Within PBE, monoclinic ordered Hf0.5Zr0.5Se2 (#12) (uniaxial [100] strain of -3%, laterally clamped) is found to have a calculated energy gap of 0.0 eV.